First-principles data

formula  symmetry  system  method  remark  result
Si/Pd(100) (single adatom)  -  -  RPBE  the same calculation in r2SCAN+rVV10 missed its lab check on barriers; the program warned about an electronic state; the slab's magnetism may be an artefact  hopping diffusion barrier in the easiest direction 1.671 eV; barrier for exchange with a surface atom 0.410 eV
Zn at the Σ7 (0001) twist grain boundary in hcp Ru  -  substituting for Ru, 2.26 solute atoms per nm²  DFT (r2SCAN)  the solute changed the boundary's structure  shortest Zn-Ru distance 2.68 Å; Bader charge of the Zn solute 0.29 e; expansion normal to the boundary, relative to the clean one 0.02 Å
gaseous AsO(OH)  -  name: hydroxooxoarsenic  binary-encounter-Bethe (BEB) theory on G0W0 levels//ωB97X-D3(BJ)  not checked against measurements  total electron-impact ionization cross section at 100 eV 6.88 Å²; total electron-impact ionization cross section at 200 eV 5.70 Å²; total electron-impact ionization cross section at 500 eV 3.46 Å²; total electron-impact ionization cross section at 1000 eV 2.12 Å²
tetragonal STO  I4/mcm  Ru-for-Ti substitution, charge +2, spin 1, about C1 symmetry, nucleus: Ru with 6 O at 1.86 to 1.97 Å, part of the defect and with the most spin  hybrid DFT (HSE06)  not checked against measurements; some of the distortion may be the host's own  quadrupole coupling eQVzz/h of ¹⁰¹Ru -88.4 MHz; field-gradient asymmetry η 0.06
monoclinic (P21/c) ZrO2 with Sc on 12.5% of the cation sites and compensating vacancies on 3.12% of the O sites  -  clamped to the polar phase's (001) plane at 0% biaxial strain, in its own lowest orientation, one quasi-random Zr28Sc4O62 cell  r2SCAN+rVV10  -  monoclinic angle 98.7 degrees; volume per cation site 34.70 Å³; mean in-plane stress (positive if tensile) -1.8 GPa
(10-10) surface of GaN, capped with one NH2 per top-layer Ga and one H per top-layer N, in which 2.0 NH2 per nm² have been replaced by Cl  -  0.99 nm² cell  r2SCAN+rVV10  -  mean Bader charge (added Cl bonded to 1 Ga) -0.66 e; mean Cl-Ga bond length (added Cl bonded to 1 Ga) 2.218 Å
zinc-blende AlAs  F-43m  Sn on Al's site, charge +1, atom: Al with 4 As at 2.45 to 2.47 Å, 4.1 Å from the defect  HSE06 ΔSCF on r2SCAN geometries  such values missed their lab check, which had only other elements; one k-point can split like atoms by about 0.3 eV  core-level Al 2p binding-energy shift (relative to the perfect crystal) 0.33 eV
Ti2AlC  P63/mmc  Pd on Al's site  optB86b-vdW on r2SCAN geometries  not checked against measurements  solution energy (against bulk Pd and bulk Al) 0.50 eV
ordered Hf0.5Zr0.5O2  Pc  W-for-Hf substitution, polar orthorhombic phase, Hf and Zr in alternate (001) planes, charge -1, spin 3/2, about C1 symmetry, nucleus: W with 6 O at 2.06 to 2.21 Å, part of the defect and with the most spin  PBEsol on HSE06 geometries  transition-metal guests' couplings missed their lab check; much of the isotropic part may be the PAW potential's error; the PAW potential made test molecules' isotropic parts too large; the orbital term is left out, and may be large; the isotropic part lacks core polarization  isotropic ¹⁸³W hyperfine coupling a -76.0 MHz
aqueous-phase scission of the Si–Si bond in SiH3-SiH3 (a molecular model of silicon) by HF  -  no further explicit waters, etchant at 1 mol/L, direct path with no adduct  ωB97M-V/C-PCM//B3LYP-D4  this method missed its lab check; the change with temperature is unreliable  log10 of the Eyring rate per bond in s⁻¹ (80 °C, 1 mol/L of etchant) -16.0
amorphous ternary oxide containing indium and zinc in a mole ratio of 2 to 1  -  O atom (bonded to 3 In; 3.92 Å from the defect) at interstitial H (charge +1; as a hydroxyl; nearest metals In at 2.6 Å, In at 2.6 Å, In at 2.9 Å, In at 3.4 Å and In at 3.5 Å)  LAK on r2SCAN geometries  such values missed their lab check; a learned potential made the glass  quadrupole coupling C_Q of ¹⁷O 4.03 MHz
the reaction Rh(acac)(CO)2* → Rh(CH3C(O)CHC(CH2)O)(CO)2* + H* on Rh(211) precovered with 5.6 Al per nm²  -  1.78 nm² cell, acac: acetylacetonate  optB88-vdW//rev-vdW-DF2  the same calculation in rev-vdW-DF2 missed its lab check on clean surfaces' barriers; it may split as it lands  activation barrier from the adsorbed reactant 1.25 eV
single H trapped at an O vacancy in amorphous In–Sn–O with an In:Sn cation ratio of 1:1  -  charge +1, with H bonded to In at 2.01 Å, Sn at 2.02 Å, and 2.51 Å from the nearest O  DFT (r2SCAN)  a learned potential made the glass; this method's wavenumbers just missed their lab check  highest harmonic wavenumber of H 1101 cm-1; Bader charge of H -0.50 e
α-quartz silicon dioxide  P3221  Ga-for-Si substitution next to a Zr-for-Si substitution, charge 0, spin 1/2, about C1 symmetry, nucleus: Ga with 4 O at 1.75 to 1.93 Å, part of the defect, 1.93 Å from the atom with the most spin  hybrid DFT (HSE06)  HSE06, which gave the structure, may spread the hole too far; the isotropic part lacks core polarization  principal ⁶⁹Ga hyperfine value (smallest in size) -71.4 MHz; principal ⁶⁹Ga hyperfine value (middle in size) -72.9 MHz; principal ⁶⁹Ga hyperfine value (largest in size) -75.7 MHz
Ga DB (N_3 back-bonds) with added S, Si3N4 on polar GaN, near-interface  -  0.6 Å into the GaN from interface 1, the Ga face, (0001), of GaN against Si3N4  HISS  one site in one model; a metastable level in HSE06; a lower structure may be missing; the passivant also bonds to other atoms; the same calculation in HSE06 missed its lab check  transition level above valence band of GaN (0/-1) 1.89 eV
amorphous ternary oxide containing indium and gallium in a mole ratio of 1 to 5  -  Ga atom (with a share of the trapped electrons; neighbours O at 1.86, 1.95 and 1.97 Å; nearest metal In at 2.62 Å; 1.04 Å from the defect) at an O vacancy (charge 0; the missing O was bonded to 2 In and 2 Ga; nearest metals Ga at 1.0 Å, Ga at 2.2 Å, In at 2.2 Å, In at 2.8 Å and Ga at 3.2 Å)  DFT (r2SCAN)  not checked against measurements; a learned potential made the glass; with the core hole its sign may differ  initial-state Ga 1s binding-energy shift (relative to its element's mean in the defect-free film) 0.30 eV; initial-state Ga 1s binding-energy shift (relative to the same atom without the defect) 0.14 eV
amorphous ternary oxide containing indium and gallium in a mole ratio of 2 to 1  -  O atom (neighbours Ga at 1.88 Å (which has 4 O), In at 2.09 Å (5 O), In at 2.13 Å (5 O); 2.59 Å from the defect) at an O vacancy (charge +2; the missing O was bonded to 4 In; nearest metals In at 2.1 Å, In at 2.2 Å, In at 2.4 Å, In at 2.7 Å and In at 3.2 Å), 1 eV broadening, energy scale calibrated to ZnO's measured peak  LAK with a full core hole on r2SCAN geometries  not checked against measurements; a learned potential made the glass  peak cross-section of the O K-edge absorption (1st of 5 peaks) 0.92 Mb; peak cross-section of the O K-edge absorption (2nd of 5 peaks) 0.65 Mb; peak cross-section of the O K-edge absorption (3rd of 5 peaks) 0.71 Mb; peak cross-section of the O K-edge absorption (4th of 5 peaks) 0.60 Mb; peak cross-section of the O K-edge absorption (5th of 5 peaks) 0.35 Mb
Pt(001)/P4mm-BaTiO3(001)/Pt(001) junction in short circuit  -  17 cation planes thick, ending in BaO, fcc Pt strained to fit the film, abrupt single-domain model, with Sr in place of all the outermost cations at its top interface  r2SCAN+rVV10  not checked against measurements  difference between the polarities in the two interfaces' mean electron barrier (polarized up minus down) -0.40 eV; energy difference between the polarities (polarized up minus down) 0.41 J/m²; voltage on the top electrode that makes both polarities equally stable (to first order) -0.58 V
wurtzite aluminum nitride  -  Li-for-Al substitution next to an O-for-N substitution, charge 0, spin 1/2, about Cs symmetry, nucleus: N with 4 Al at 1.88 to 1.89 Å, 2.9 Å from the atom with the most spin  PBEsol on HSE06 geometries  -  isotropic ¹⁴N hyperfine coupling a 2.08 MHz; axial ¹⁴N hyperfine coupling b (A∥ = a + 2b) 2.55 MHz; quadrupole coupling eQVzz/h of ¹⁴N 0.20 MHz; net spin on the atom (in its Voronoi cell) 0.048 electrons
initially bare hexagonal La2O3(0001) after adsorption of 3.3 HCl per nm²  -  1.20 nm² cell  r2SCAN+rVV10  a rebuilt layer, which a real surface needn't reach  highest occupied level of the slab's upper half (relative to vacuum) -6.33 eV; lowest unoccupied level of the slab's upper half (relative to vacuum) -2.23 eV
bare (0001) β-Si3N4  -  F atom (in C5HF6O2; bonded to C; one of 6 alike) of reacted hexafluoroacetylacetone (enol) (split into C5HF6O2 (on N and Si) and H (on N)), coverage 0.67 per nm²  r2SCAN ΔSCF on r2SCAN+rVV10 geometries  its lab check passed, but had no case like this; the surface is metastable, as it has a lower form; other products may be lower  core-level F 1s binding energy (from the vacuum level of the adsorbate-free surface, calibrated to one measured line) 693.08 eV
reaction Mo((CH3)3CN)2(N(CH3)2)2* → Mo((CH3)3CN)2(N(CH3)2)* + N(CH3)2* on Mo(321) precovered with 3.0 N(CH3)2 per nm²  -  1.67 nm² cell  RPBE//rev-vdW-DF2  it binds differently on the clean surface  energy of the transition state less that on the clean surface, both relative to the gas 6.79 eV
cubic boron nitride (BN)  F-43m  Mn-for-B substitution  DFT (r2SCAN)  -  unpaired electrons (charge +2) 2; unpaired electrons (charge -1) 5; local moment on the Mn atom (charge +2, in its PAW sphere) 1.97 μB; local moment on the Mn atom (charge -1, in its PAW sphere) 4.00 μB
acac-covered Ir(100)  -  1.19 nm² cell, acac: acetylacetonate  rev-vdW-DF2  at best metastable in rev-vdW-DF2; lies above a mixture of thinner and denser layers in rev-vdW-DF2  work function (4.2 per nm²) 4.43 eV; mean Bader charge per adsorbate (4.2 per nm²) -0.45 e
atomic O adsorbed on the Al/Cu-terminated (001) surface of η2-CuAl (axis setting b < c < a)  -  1.23 nm² cell  RPBE//rev-vdW-DF2  not checked against measurements  mean formation energy per adsorbate (0.8 per nm², against O2(g)) -3.30 eV
reaction Pt(CO)* → Pt* + CO* on Si-terminated PtSi(011) (axes b < a < c) precovered with 12.7 Pt per nm²  -  1.58 nm² cell  rev-vdW-DF2  this method missed its lab check on clean surfaces' barriers; the surface itself rearranges; the layer rearranges into a lower form than its reference; the layer has a lower arrangement that the search missed; the barrier may be too high, as the path starts above the reactants' lowest state; counts from the reactant's rearranged layer; the top may be too high, as its layer is in a higher form than the reactant's; the layer is metastable  activation barrier from the adsorbed reactant 0.80 eV
Cr-doped monoclinic Hf0.5Zr0.5O2 (P21/c) with Cr on 18.8% of cation sites and charge-compensating vacancies on 4.69% of O sites  -  stress-free, one quasi-random Hf13Zr13Cr6O61 cell  HSE06 on r2SCAN+rVV10 geometries  not checked against measurements  highest filled level relative to the polar Pca21 phase's (aligned at the anions) -0.09 eV; lowest empty level relative to the polar Pca21 phase's (aligned at the anions) -0.38 eV
NbSi2  P6222  Hf migration by the vacancy mechanism, on Nb's site, paired with a vacancy of Nb  optB86b-vdW on r2SCAN geometries  the same calculation in r2SCAN missed its lab check; an upper bound  activation energy of diffusion at a fixed vacancy concentration 4.63 eV
pristine NiSi(010) in the Pnma setting with b as the smallest lattice parameter  -  C atom (bonded to O and Co, and to Ni of the surface; one of 2 alike) of intact adsorbed dicobalt hexacarbonyl tert-butylacetylene, coverage 0.44 per nm²  RPBE ΔSCF on r2SCAN+rVV10 geometries  its lab check passed, but had no case like this; the thin slab distorts; the surface is metastable, as it has a lower form; partly dissociated, with a bond stretched by over 18%; a bond of the surface opens  core-level C 1s binding energy (from the Fermi level, calibrated to one measured line) 285.58 eV
CHOH* → HCO* + H* on the Mo/Si-terminated (110) surface of tetragonal MoSi2  -  -  RPBE//rev-vdW-DF2  not checked against measurements  reaction energy (each species adsorbed separately) -0.83 eV
gas-phase reaction CHCCHCCO → CHCCCCO + H  -  -  optB88-vdW//PBE0-D3(BJ)  -  reaction enthalpy at 298 K 317.7 kJ/mol
adsorbate-free Cu(111)  -  N atom (bonded to 2 C and As; one of 2 alike) of intact adsorbed As(NMe2)3, coverage 1.14 per nm²  r2SCAN ΔSCF on r2SCAN+rVV10 geometries  not checked against measurements; the hole is probably overscreened in this small cell  core-level N 1s binding-energy shift (relative to N bonded to 2 C and As in gaseous As(NMe2)3, after adding the adsorbate-free surface's work function) 0.13 eV; final-state (screening) part of the N 1s shift (relative to N bonded to 2 C and As in gaseous As(NMe2)3, after adding the adsorbate-free surface's work function) -1.88 eV